Computed values

formula  space group  case  functional  remark  result
CsRbPdSi2  P3m1  -  DFT (PBEsol)  -  elastic stiffness constant C13 2.62 GPa; elastic stiffness constant C33 159.7 GPa; elastic stiffness constant C44 1.24 GPa; Poisson's ratio (Voigt–Reuss–Hill average) 0.321
C2H6Se2  P212121, No. 19  -  rVV10  -  mean atomic volume 12.2 Å^3/atom
Au3NbS2Se2  Cmm2, No. 35  -  PBEsol+DMFT  -  long-time d-shell moment in the paramagnet (maximum over sites) 0.066 μ_B; max. d-shell μ_inst 1.685 μ_B
Br4I2NbTl2  I4/mmm, No. 139  -  SOGGA  -  DOS near EF (about ±0.2 eV) 0.816 states/eV per atom
Br2Fr3H  P-3m1, No. 164  -  HSEsol  -  bulk modulus K 11 GPa
lanthanum dicarbide  C2/m, No. 12  -  r2SCAN+SOC  -  DOS near EF (about ±0.2 eV) 0.132 states/eV per atom
CSi6Sn3  Imm2, No. 44  biaxial ε∥ = +0.5%, (001) plane  DFT (PBEsol)  doubtful: the k-mesh, or the interpolation on it, may be too coarse  DOS near EF (about ±0.2 eV) 0.133 states/eV per atom
Hf2Se3Te3Ti  P3m1, No. 156  -  rev-vdW-DF2  -  refractive index at 589 nm 3.162; refractive index at 193 nm 1.882; extinction coefficient at 193 nm 1.777